{"compound": "Pb3Zr2TiO9", "space_group": "Amm2, #38", "system": "(001) in-plane biaxial strain of -1.5%", "method": "PBE", "first-shell Zr bond distance (max.) [Å]": 2.289, "strain perpendicular to the (001) plane [%]": 1.387}
{"compound": "antifluorite Li6CoO4", "method": "LDA+U", "directionally averaged hole effective mass (harmonic mean) [mₑ]": 2.941, "largest atomic spin magnetic moment [μ_B]": 2.525}
{"compound": "A15 Nb3Al", "system": "+1% axial strain in the [110] direction", "method": "r2SCAN", "remark": "doubtful: the cells may differ in a second way, such as a distortion that only some of them made, so their differences needn't come from the stated change", "volume per atom [Å³ per atom]": 17.4}
{"compound": "KLiTa2O6", "space_group": "C2", "system": "+1% biaxial strain in the (010) plane", "method": "PBEsol", "volume per atom [Å³ per atom]": 14.0}